Calculated properties

| crystal | space group | method | remark | intraband plasma energy for polarisation parallel to the basal plane [eV] |
|---|---|---|---|---|
| Mg2AuAg | P4/mmm | DFT (LDA) | doubtful | 8.208 |